Computed values

Formula & Space group & Case & Method & Remark & Result \\
\hline
CHCHCHCHC* → CHCHCHCH* + C* on Si-terminated TiSi2(111) in the C54 structure & - & - & RPBE//rev-vdW-DF2 & the surface itself rearranges & activation energy from the adsorbed reactant 1.31 eV \\
a-InGaO (In:Ga = 3:1) & - & In atom (bonded to 5 O; to 6 O without the defect; 2.48 Å from the defect) at an O vacancy (charge +2; the missing O was bonded to 3 In and 1 Ga; nearest metals Ga at 1.9 Å, In at 2.3 Å, In at 2.5 Å, In at 2.5 Å and In at 3.4 Å) & LAK on r2SCAN geometries & such values missed their lab check, which had only other elements; a learned potential made the glass; includes a lasting rearrangement of the glass & C_Q(¹¹⁵In) -138 MHz \\
anion dissociation (POCl2⁻ → POCl + Cl⁻, gas phase) & - & - & ωB97M-V//ωB97X-D3(BJ) & not checked against measurements & ΔE_diss(0 K) 1.69 eV \\
zinc-blende SiC & - & Si-site Ir (IrSi) & DD-RSH-CAM & - & 300 K emission peak width (FWHM) for capture of a VBM hole by the 0 charge state 0.37 eV \\
monoclinic (P21/c) HfO2 with uncompensated vacancies on 4.69% of the O sites & - & stress-free, Hf32O61 cell & DFT-LDA & not checked against measurements & energy difference from the polar Pca2_1 phase, E − E(Pca2_1) -39.1 meV per formula unit \\
gaseous ZrF4(py)⁺ & - & doublet, in loosely held pieces, cation of: tetrafluoro(pyridine)zirconium & ωB97X-D3(BJ) & - & Hirshfeld partial charge on zirconium 1.08 e; Hirshfeld q_min(F) -0.27 e; highest net charge on an individual fluorine atom from Hirshfeld population analysis -0.24 e; Hirshfeld Nα − Nβ for the Zr atom 0.01; Hirshfeld spin population ρ_spin of each F 0.00 \\
zinc-blende InAs & F-43m & In-site Li (LiIn), charge state -2, free-carrier scattering neglected, defect concentration 1 × 10²⁰ cm⁻³ & PBEsol (partly with r2SCAN force constants) + T-matrix and Boltzmann transport & the same calculation in r2SCAN missed its lab check on dopants that give free carriers; the defect's scattering is probably a little low; the change in the bonds probably reaches beyond the atoms calculated; the host's gap nearly or wholly closes in this functional & phonon thermal conductivity at room temperature with defect-induced force-constant changes but no mass difference 10.5 W/(m K) \\
the gas-phase dissociative electron attachment e⁻ + NbI3 → NbI2 + I⁻ & - & - & CCSD(T)//ωB97X-D3(BJ) & not checked against measurements & thermochemical threshold at 0 K -0.05 eV \\
hydroxylated α-Al2O3(0001), with 15.3 bridging OH per nm² & - & C atom (in C8H11O2Si; bonded to 3 H and O; one of 2 alike) of the adsorbed product of the step O-H* + SiPh(OMe)3 → O-SiPh(OMe)2* + MeOH, coverage 0.73 per nm² & PBEsol ΔSCF on r2SCAN+rVV10 geometries & its lab check passed, but had no case like this; the product may have lower forms & C 1s binding energy (referenced to the vacuum level of the adsorbate-free surface, calibrated to one measured line) 291.11 eV \\
the reaction Ti(N(CH3)2)3(NH2)(Cp)* → Ti(N(CH3)2)2(NH2)(Cp)* + N(CH3)2* on N/Ti-terminated TiN(100) & - & - & rev-vdW-DF2 & this method missed its lab check & activation energy from the adsorbed reactant 0.55 eV \\
single Bi atom on freestanding 1T-PtS2 monolayer with two S vacancies at nearest sites on opposite faces & - & - & r2SCAN+rVV10 & this method missed its lab check; may not be converged; the empty opening is metastable & maximum binding energy over all sites, relative to the free atom (positive = bound) 3.58 eV; energy of the transition state for crossing the sheet, with the free atom as zero -1.41 eV; energy change on moving one Bi atom from the bulk to its most stable site -1.04 eV; ETS for penetration vs. bulk Bi 1.14 eV; ΔE at the most stable site, relative to an adatom on the defect-free sheet -2.91 eV; transition-state energy for passing through the sheet, relative to an adatom on the pristine sheet -0.73 eV \\
hydrogen-covered Si(001)-(2×1) surface, apart from the reaction site, with one arsenic atom in the nearest equivalent top-layer site that has no bond to the reaction site & - & reaction Cl* + H* → HCl(g) (recombinative desorption) at neighbouring atoms of two dimers in one row (Si-Cl and Si-H), no hydrogen adsorbed on arsenic, 2.36 nm^2 supercell & r2SCAN+rVV10 & not checked against measurements & reaction energy including product desorption 3.15 eV; reaction energy ΔE before by-product desorption, products adsorbed 2.93 eV; desorption energy E_des (gaseous product) 0.21 eV \\
isolated W adatom on Mo(110) whose top layer contains Sn at a fraction of 1/4 & - & - & transition-state theory on RPBE with r2SCAN+rVV10's prefactor & not checked against measurements; the added element's arrangement is assumed & hopping rate per path in the easiest direction at 25 °C 3.2e-21 s⁻¹; hopping rate per path in the easiest direction at 100 °C 1.3e-14 s⁻¹; hopping rate per path in the easiest direction at 250 °C 4.2e-07 s⁻¹; hopping rate per path in the easiest direction at 400 °C 0.0063 s⁻¹ \\
a-InZnO (In:Zn = 1:1) & - & O atom (bonded to 2 In and 2 Zn; 3.04 Å from the defect) at interstitial H (charge -1; as H on metal; nearest metals In at 1.8 Å, Zn at 2.3 Å, Zn at 2.6 Å, Zn at 2.7 Å and In at 3.2 Å) & r2SCAN meta-GGA & not checked against measurements; a learned potential made the glass; usually not the lowest form at this charge; without the cell's charged background, about 0.2 eV higher per unit of positive charge; with the core hole its sign may differ & O 1s BE shift (initial state only) vs. mean O BE of the defect-free film 0.22 eV; initial-state chemical shift of the O 1s XPS binding energy from the same atom's defect-free value -0.12 eV \\
bare Rh(111) & - & intact adsorbed HfCp(NMe2)3, coverage 1.01 per nm² & r2SCAN on r2SCAN+rVV10 geometries & - & adsorbate-modified work function 3.22 eV \\
InGaZnO4 (amorphous, low density, 5.24 g/cm³) & - & O atom (bonded to 1 In, 1 Ga and 1 Zn; 2.59 Å from the defect) at an O vacancy (charge 0; the missing O was bonded to 2 Ga and 2 Zn; nearest metals Ga at 1.5 Å, Ga at 1.6 Å, Zn at 2.5 Å, Zn at 3.3 Å and Zn at 3.6 Å) & HSE06 on r2SCAN geometries & such values missed their lab check; a learned potential made the glass & ¹⁷O NMR quadrupolar coupling parameter C_Q 5.57 MHz \\
galena (PbS) & - & Pb-site Sn (SnPb) & HSE06 hybrid DFT & a charge may not be stable; spin-orbit coupling matters here, and is left out; this method missed its lab check & charge-state transition level (2+/0) referenced to the VBM 0.09 eV; charge-state transition level (2+/0) under the CBM 0.71 eV \\
the reaction CH3C(CH2)CH3* → CH3C(CH)CH3* + H* on Al-terminated γ-TiAl(110) & - & - & harmonic transition-state theory on RPBE//rev-vdW-DF2 & - & log10 kf(200 °C) in s⁻¹ 0.0; log10 kf(300 °C) in s⁻¹ 2.0; log10 kf(400 °C) in s⁻¹ 3.4; log10 kb (s⁻¹ per site, unit coverages) at 300 °C 4.4; log10 of the reaction probability per gas-surface collision at 300 °C -15.0 \\
reaction Al(Me-amd)* → Al* + Me-amd* on Ru(10-11) & - & Me-amd: N,N'-dimethylacetamidinate & r2SCAN+rVV10//rev-vdW-DF2 & this method puts whole depositions too far uphill & ΔE_rxn (species adsorbed separately) -0.19 eV \\
a free-standing (001) film of 5 cation layers cut from monoclinic (P21/c) HfO2 & - & bare & r2SCAN+rVV10 & not checked against measurements & mean Bader charge of the cations in cation layer 1, counted inward from the surface and averaged over the two faces 2.59 e; mean Bader charge of the cations in cation layer 2, counted inward from the surface and averaged over the two faces 2.65 e; mean Bader charge of the cations in cation layer 3, counted inward from the surface and averaged over the two faces 2.65 e \\
gas-phase dissociative ionization e⁻ + BCl3(NHMe2) → BCl3⁺ + HNMe2 + 2 e⁻ & - & - & CCSD(T)//ωB97X-D3(BJ) & not checked against measurements & thermochemical threshold at 0 K 12.97 eV \\
the gas-phase ion-pair formation e⁻ + ZrCl(OMe)2 → ZrCl(OMe)⁺ + OCH3⁻ + e⁻ & - & - & PBE0-D3(BJ)//ωB97X-D3(BJ) & not checked against measurements & thermochemical threshold at 0 K 10.09 eV \\
PtSi(011) surface & Pnma & outer planes as cut: Pt2/Si2/Si2/Pt2 at depths of 0.0/0.9/1.9/2.7 Å, axes: 5.7 × 3.6 × 6.0 Å & rev-vdW-DF2 & not checked against measurements & surface energy per unit area 1.93 J m⁻² \\
adsorbate-free (111) surface of CoSi2 with Si/Co/Si as its top three atomic layers & - & Cl atom (bonded to Si and Co of the surface) of reacted ZrCl4 (split into Cl3Zr (on Co and Si) and Cl (on Co and Si)), surface coverage 0.91 nm⁻² & r2SCAN+rVV10 & other products may be lower & distance from adsorbate Cl to the bonded surface Si atom 2.16 Å; distance from adsorbate Cl to the bonded surface Co atom 2.42 Å; Δz above the uppermost heavy atom of the adsorbate-free surface 1.6 Å \\
gas-phase reaction VCl3(NHtBu) → VCl3 + NHtBu & - & - & CCSD(T)//PBE0-D3(BJ) & not checked against measurements; the program warned about an electronic state & bond dissociation energy at 298 K (as an enthalpy) 324.3 kJ mol⁻¹ \\
a-InZnO (In:Zn = 1:2) & - & In atom (bonded to 5 O; 3.91 Å from the defect) (the higher in shift of 2 such) at an O vacancy (charge 0; the missing O was bonded to 2 In and 3 Zn; nearest metals Zn at 2.0 Å, In at 2.0 Å, Zn at 2.1 Å, In at 2.2 Å and Zn at 2.5 Å) & r2SCAN meta-GGA & not checked against measurements; a learned potential made the glass; it may ionize in a larger cell; with the core hole its sign may differ & In 1s BE shift (initial state only) vs. mean In BE of the defect-free film 0.37 eV; initial-state chemical shift of the In 1s XPS binding energy from the same atom's defect-free value 0.10 eV \\
CH2CNH adsorbed on Si-terminated TaSi2(10-12) & - & - & detailed balance with unit sticking on optB88-vdW//rev-vdW-DF2 & the same calculation in rev-vdW-DF2 missed its lab check on binding energies & log10 of the desorption rate constant in s⁻¹ at 200 °C -5.9; log10 of the desorption rate constant in s⁻¹ at 300 °C -1.7; log10 of the desorption rate constant in s⁻¹ at 400 °C 1.3 \\
HfAl2O5 in non-crystalline form & - & reaction Hf-O + H2O → Hf-OH + H-O of one molecule with one Hf-O bond, one Hf–O bond (2.07 Å, chosen for a low saddle-point energy), Hf under attack 7-fold coordinated by O, leaving O shared by 2 Al and 1 Hf at 103° and 104° to the bond & PBE0-D3(BJ) on r2SCAN+rVV10 geometries & not checked against measurements; a learned potential made the glass; other bonds change too; the search is unsure in glasses with a metal; includes a lasting rearrangement of the glass & reactant complex energy with respect to the isolated molecule and the empty glass -0.45 eV \\
isolated system of one neutral manganese atom and one neutral gallium atom & - & lowest electronic state found, relative to the separated-atom limit & scalar-relativistic r2SCAN & not checked against measurements & interaction energy at a separation of 0.25 Å 8255.5 eV; interaction energy at a separation of 0.3 Å 5352.9 eV; interaction energy at a separation of 0.35 Å 3673.3 eV; interaction energy at a separation of 0.4 Å 2549.4 eV; interaction energy at a separation of 0.45 Å 1753.0 eV; interaction energy at a separation of 0.5 Å 1235.0 eV \\
hcp Ru(0001) / Zr-terminated CrB-type ZrSi(010) junction & - & stacking from bottom to top, 15:7 coincidence cell, strain ≤ 2.1%, close-packed rows rotated by 5° from one crystal to the next & r2SCAN meta-GGA & an idealized interface & σ_Bader(Ru, bottom) -3.5 e/nm²; areal net Bader charge of the upper ZrSi 3.5 e/nm² \\
Si(110) covered by 1 ML H (one per top Si atom) & - & etch step I(g) → I (on its neighbour Si), with the surface's Si-Si parted (the first reaction of I• near the Si-Si chain bond of (*Si)(*SiH)2SiI), lateral cell area of 1.25 nm² & RPBE//r2SCAN+rVV10 & r2SCAN+rVV10 missed its lab check on barriers; a barrierless path may exist; another bond may react more easily; semilocal DFT tends to lower or remove radicals' barriers; without the halogen atom's spin-orbit coupling & energy of the TS referenced to the separated reactants 0.14 eV \\
1.0×10²¹ cm⁻³ Te-doped SiC (polytype 4H, P63mc, C-site dopant fraction 2.08%) & - & periodic array of neutral dopants, site beside 4 Si (hexagonal), at the undoped r2SCAN lattice, site symmetry m, no spin-orbit coupling & r2SCAN meta-GGA & not checked against measurements; another form is close in energy, and other methods may prefer it & energy shift of the top of the valence band on doping, with the cores of the host atoms lined up 0.103 eV; VBM spectral weight 80 %; percentage contribution of tellurium to the valence band maximum (VBM) 11 % \\